First-principles data

| Crystal | Symmetry | Theory | Mean atomic volume [Å^3/atom] |
|---|---|---|---|
| cubic MgMo3 | #223 | r²SCAN+D3(BJ)-ATM+SOC | 15.6 |